First-principles data

PBEsol ΔSCF on r²SCAN+rVV10 geometries gives a surface W atom (bonded to H and 10 W; level with the adsorbate-free surface's top heavy atom; one of 2 alike) beside the adsorbed product of the step N2H4 → NHNH2* + H* (N2H4 dissociates at a bond to H) on bare W(110) (coverage 0.88 per nm²) (remark: its lab check passed, but had no case like this; the product may have lower forms) a core-level W 4f7/2 binding energy (from the Fermi level, calibrated to one measured line) of 31.17 eV and a core-level W 4f7/2 binding-energy shift (relative to the substrate's own line) of -0.22 eV.